Simulation summary

the reaction Ni(EtCp)2* → Ni(EtCp)* + (EtCp)* on Ni/Si-terminated NiSi(111) precovered with 3.9 I per nm² (cell cross-section 1.54 nm^2) was studied in harmonic transition-state theory on RPBE//rev-vdW-DF2 (remark: the barrier may be too high, as the path starts above the reactants' lowest state; may be too fast, as any rise to the separated fragments isn't counted; the reactant is unbound in this method, so this means little), where its log10 of the forward rate constant in s⁻¹ (200 °C) equals -6.9, its log10 of the forward rate constant in s⁻¹ (300 °C) equals -3.5 and its log10 of the forward rate constant in s⁻¹ (400 °C) equals -1.1.
Within harmonic transition-state theory on RPBE//rev-vdW-DF2, the dissociation of SiOC(CH3)(CHC(CH3)(O))* into acac* and Si* on Rh(100) (acac: acetylacetonate) (remark: the barrier may be too low, as DFT didn't follow the whole path) is found to have a log10 of the forward rate constant in s⁻¹ (200 °C) of 6.0, a log10 of the forward rate constant in s⁻¹ (300 °C) of 7.2, a log10 of the forward rate constant in s⁻¹ (400 °C) of 8.1 and a log10 of the backward rate constant in s⁻¹ (300 °C, per site at unit coverages) of 7.3.
the Ir(CH2CHCH2)2* + H* → Ir(CH2CHCH2)* + CH3CHCH2* step on the (100) surface of Ir was studied in harmonic transition-state theory on r2SCAN+rVV10//rev-vdW-DF2 (remark: the same calculation in rev-vdW-DF2 missed its lab check on barriers; only an estimate, as no saddle converged), where its log10 of the forward rate constant in s⁻¹ (200 °C, per site at unit coverages) equals -1.5, its log10 of the forward rate constant in s⁻¹ (300 °C, per site at unit coverages) equals 1.1, its log10 of the forward rate constant in s⁻¹ (400 °C, per site at unit coverages) equals 2.9 and its log10 of the backward rate constant in s⁻¹ (300 °C, per site at unit coverages) equals 5.3.
Within harmonic transition-state theory on RPBE//rev-vdW-DF2, the reaction CH3CH2I* → C2H5* + I* on Ru(0001) precovered with 4.9 I per nm² (1.02 nm² cell) (remark: further bonds break past the saddle; the reactant is unbound in this method, so this means little) is found to have a log10 of the forward rate constant in s⁻¹ (200 °C) of 7.1, a log10 of the forward rate constant in s⁻¹ (300 °C) of 8.0 and a log10 of the forward rate constant in s⁻¹ (400 °C) of 8.7.